DFT results

With PBEsol, we obtain for Pb₂BiNbO₆ in C2/m a m_e* of 0.44 m₀.
With r2SCAN, we obtain for Cu₂ZnSiS₂Se₂ in P1 a m_e* of 0.19 m₀.